DFT results

## tantalum arsenide (I4₁md, no. 109), free-standing [100] NW (diameter 0.62 nm), wire stoichiometry Ta₃As₃, 6 atoms in the 1D unit cell
DFT (r2SCAN) results
remark: not checked against measurements
energy ΔE above the bulk crystalline phase (T = 0 K): 0.949 eV per atom
surface excess energy based on nominal area at 0 K: 1.36 J/m2

## c-boron nitride, Be substitutional on B (Be_B), N_defect = 1e20 cm^-3, charge state -1, free-carrier scattering omitted
r²SCAN + T-matrix and Boltzmann transport results
remark: this method missed its lab check on dopants that give free carriers; the defect's scattering is probably a little low
mean defect-induced phonon scattering rate at 3 THz: 0.013 ns⁻¹
mean defect-induced phonon scattering rate at 4 THz: 0.043 ns⁻¹
mean defect-induced phonon scattering rate at 6 THz: 0.23 ns⁻¹
mean defect-induced phonon scattering rate at 8 THz: 0.80 ns⁻¹
mean defect-induced phonon scattering rate at 12 THz: 5.7 ns⁻¹
mean defect-induced phonon scattering rate at 16 THz: 27 ns⁻¹

## free-standing (101) slab of nonpolar orthorhombic (Pbcn) ZrO₂ with 8 cation layers, planes indexed using lattice constants 5.0, 5.6, 5.2 Å, after adsorption of 3 H₂O on each face of the 41 Å² cell
r²SCAN on r²SCAN+rVV10 geometries results
remark: the same calculation in r2SCAN+rVV10 missed its lab check; the Pbcn crystal isn't quite a minimum
surface energy (mean of both faces, relative to the crystal and free H2O at 0 K): -0.2 J/m2

## an adlayer of atomic F on Ir(111), 1.03 nm² cell
RPBE//rev-vdW-DF2 results
ΔEf per adsorbate at 1.0 nm^-2 vs. F₂(g), mean: -2.20 eV
ΔEf per adsorbate at 3.9 nm^-2 vs. F₂(g), mean: -2.16 eV
ΔEf per adsorbate at 5.8 nm^-2 vs. F₂(g), mean: -2.13 eV
ΔEf per adsorbate at 7.8 nm^-2 vs. F₂(g), mean: -2.12 eV
ΔEf per adsorbate at 9.7 nm^-2 vs. F₂(g), mean: -2.09 eV
ΔEf per adsorbate at 11.6 nm^-2 vs. F₂(g), mean: -2.07 eV

## a-InZnO (In:Zn = 1:1), O atom (bonded to 1 In and 3 Zn; 3.46 Å from the defect) at interstitial H (charge -1; as a hydroxyl; nearest metals In at 2.3 Å, In at 2.7 Å, Zn at 2.8 Å, In at 2.8 Å and Zn at 3.0 Å)
HSE06 on r²SCAN geometries results
remark: such values missed their lab check; a learned potential made the glass; it may ionize in a larger cell; metals trap two of the electrons, and in HSE06 such forms are almost never as stable as charge +1; includes a lasting rearrangement of the glass; the sign means little, as η is near 1
C_Q(¹⁷O): -1.41 MHz

## otherwise clean Si(001)-2×1, with its top layer of Ge, reaction BH* → B* + H* (decomposition of an adsorbed fragment; the group's H moves to a surface Ge atom that is three or more bonds from its site) bridging neighbouring atoms of two dimers in one row (Ge and Ge), 2.36 nm² cell
RPBE//r²SCAN+rVV10 results
remark: not checked against measurements; a state with two lone dangling bonds may have a lower, spin-polarized form; its electronic state is in doubt; the reference surface relaxed to a lower form; the surface rearranged as it relaxed
net energy change on reaction, ΔE: 1.47 eV

## the reaction CC(O)CHC(C)O* → CHC(C)O* + CCO* on Rh(211) precovered with 5.6 O per nm², 1.07 nm² cell
rev-vdW-DF2 results
remark: not checked against measurements; the layer rearranges into a higher form than its reference, and a lower one may exist; the search may have missed a lower arrangement of the layer
ΔrE for separately adsorbed species: -0.19 eV

## free-standing (111) slab of nonpolar orthorhombic (Pbcn) Hf₀.₅Zr₀.₅O₂ with 4 cation layers, bare slab with cations ordered in alternating Hf and Zr planes, Miller indices for a 4.9 × 5.7 × 5.2 Å cell
one-shot HSE06 on r²SCAN+rVV10 orbitals and geometries results
remark: not checked against measurements; it may have no barrier to the lower form; only metastable; the k-mesh can miss a band edge
ionisation potential referenced to the higher of the two faces' vacuum levels: 7.79 eV
ionization energy (IE) on the side with the lower vacuum energy: 7.67 eV
electron affinity (E_vac − EC), higher-E_vac face: 2.29 eV
electron affinity χ at the face with the lower vacuum level: 2.17 eV
theoretical energy band gap (counting any surface states): 5.5 eV